Simulation summary

CeThS4 in P4/mmm, No. 123 by r²SCAN -> electrons per atom (filled shells, S 3p) 4.5, band centre from the valence band top (filled shells, S 3p) -1.90 eV
Rb2KCd2Cl7 in I4/mmm, No. 139 by r2SCAN+rVV10 -> electrons per atom (filled shells, Cl 3p) 5.7, band centre from the valence band top (filled shells, Cl 3p) -1.26 eV
AlCrF5 in Immm, No. 71 by r2SCAN+U -> electrons per atom (filled shells, Al 3p) 0.5, band centre from the valence band top (filled shells, Al 3p) -8.06 eV, electrons per atom (filled shells, Cr 3d) 4.3, band centre from the valence band top (filled shells, Cr 3d) -1.81 eV, electrons per atom (filled shells, F 2p) 5.7, band centre from the valence band top (filled shells, F 2p) -6.62 eV
C16H14N2S3 in P-1, No. 2 by r2SCAN+rVV10 -> electrons per atom (filled shells, C 2p) 2.8, band centre from the valence band top (filled shells, C 2p) -5.04 eV, electrons per atom (filled shells, H 1s) 0.7, band centre from the valence band top (filled shells, H 1s) -6.12 eV, electrons per atom (filled shells, N 2p) 3.6, band centre from the valence band top (filled shells, N 2p) -3.48 eV